r2SCAN+rVV10 gives an S atom (in Cl2HMoOS; bonded to H and Mo; accepting an H bond from O) of the adsorbed product of the step O-MoOCl3* + H2S → O-MoOCl2(SH)* + HCl (earlier: MoOCl4 binds at O-H and loses Cl as HCl) on (101) face of alpha-cristobalite SiO2 carrying 4.9 hydroxyls per square nanometre as single silanols (areal coverage of 0.61 per square nanometer) (remark: the product may have lower forms) a bond length S-H of 1.35 Å, a bond length S-Mo of 2.40 Å, a hydrogen-bond length from H to its acceptor (accepted from O) of 2.56 Å and a height above the adsorbate-free surface's top heavy atom of 1.4 Å.
r2SCAN+rVV10 predicts that an S atom (bonded to H and C, and to Cu of the surface) of intact adsorbed BuSH on pristine copper (111) substrate (areal coverage of 1.14 per square nanometer) has a bond length S-H of 1.35 Å, a bond length S-C of 1.84 Å, a bond length S-Cu (to the surface) of 2.33 Å and a height above the adsorbate-free surface's top heavy atom of 2.5 Å.
r2SCAN+rVV10 gives an S atom (bonded to H and C, and to Mo of the surface) of intact adsorbed BuSH on Mo(110)-(2×1) with 0.5 ML of O in threefold hollow sites (areal coverage of 0.89 per square nanometer) (remark: at best metastable, as a reacted form is lower) a bond length S-H of 1.35 Å, a bond length S-C of 1.83 Å, a bond length S-Mo (to the surface) of 2.59 Å and a height above the adsorbate-free surface's top heavy atom of 1.4 Å.
r2SCAN+rVV10 predicts that an S atom (in SH; bonded to H, and to Zn of the surface; accepting an H bond from O) of reacted H2S (split into SH (on Zn) and H (on O)) on hydroxylated wz-ZnO(0001) (5.6 μ-OH nm⁻²) (areal coverage of 0.92 per square nanometer) (remark: the slab has an unscreened polarization field; other products may be lower) has a bond length S-H of 1.35 Å, a bond length S-Zn (to the surface) of 2.30 Å, a hydrogen-bond length from H to its acceptor (accepted from O) of 2.26 Å and a height above the adsorbate-free surface's top heavy atom of 1.2 Å.
r2SCAN+rVV10 predicts that an S atom (bonded to H and C) of gaseous butanethiol (BuSH) (in the isolated-molecule limit) has a bond length S-H of 1.34 Å and a bond length S-C of 1.82 Å.
r2SCAN+rVV10 predicts that an S atom (in SH; bonded to H, and to 2 Zn of the surface) of reacted H2S (split into SH (on Zn) and H (on O)) on bare a-InGaZnO4 (areal coverage of 0.86 per square nanometer) (remark: one small patch, and a learned potential made the glass; other products may be lower) has a bond length S-H of 1.34 Å, a shortest bond length S-Zn (to the surface) of 2.33 Å, a longest bond length S-Zn (to the surface) of 2.42 Å and a height above the adsorbate-free surface's top heavy atom of 0.5 Å.
r2SCAN+rVV10 predicts that a surface S atom (bonded to H and Zn, and to Si of the adsorbate; 0.1 Å below the adsorbate-free surface's top heavy atom) beside the adsorbed product of the step S-H* + SiMe3(NMe2) → S-SiMe3* + HNMe2 on zinc-blende ZnS(110), with one H2S for each top Zn, a third of them split into SH and H (coverage 0.82 per nm²) (remark: the surface is metastable, as it has a lower form; the product may have lower forms) has a bond length S-H of 1.35 Å, a bond length S-Zn of 2.45 Å and a bond length S-Si (to the adsorbate) of 2.22 Å.
r2SCAN+rVV10 gives an S atom (bonded to H and C, and to 2 W of the surface) of intact adsorbed PhSH on pristine tungsten (110) substrate (areal coverage of 0.88 per square nanometer) (remark: at best metastable, as a reacted form is lower) a bond length S-H of 1.39 Å, a bond length S-C of 1.78 Å, a shortest bond length S-W (to the surface) of 2.41 Å, a longest bond length S-W (to the surface) of 2.52 Å and a height above the adsorbate-free surface's top heavy atom of 2.0 Å.